1. amorphous Si₃N₄ surface with 4.3 NH₂ nm⁻² and 4.3 NH nm⁻², HfCl4 adsorbed on a full inhibitor layer of dichlorodimethylsilane (bound by SiMe2Cl2 + H* → SiC2H6Cl* + HCl; 2.6 per nm²), less one molecule per cell,, lateral cell area: 1.16 nm²: transition-state theory on r2SCAN+rVV10 (remark: not checked against measurements; one patch of a glass that a learned potential made; the slab has a lower form; with estimated vibrations) Arrhenius activation energy of molecular desorption at 250 °C 1.68 eV, log10 of the desorption prefactor of the molecularly adsorbed species in s⁻¹ at 250 °C 18.8, log10 of the rate constant for non-dissociative desorption in s⁻¹ at 150 °C -1.2, log10 of the rate constant for non-dissociative desorption in s⁻¹ at 250 °C 2.6, log10 of the rate constant for non-dissociative desorption in s⁻¹ at 350 °C 5.2
2. amorphous SiO2 with 4.1 Si-CH3 per nm², RuO4 adsorbed, 1.45 nm² cell: transition-state theory on optB88-vdW//r2SCAN+rVV10 (remark: not checked against measurements; a lower, reacted state exists; one patch of a glass that a learned potential made; the slab may have a lower form) Arrhenius activation energy of molecular desorption at 250 °C 0.54 eV, log10 of the rate constant for non-dissociative desorption in s⁻¹ at 150 °C 8.8, log10 of the rate constant for non-dissociative desorption in s⁻¹ at 250 °C 10.0, log10 of the rate constant for non-dissociative desorption in s⁻¹ at 350 °C 10.9, log10 of the rate constant for non-dissociative desorption in s⁻¹ at 450 °C 11.4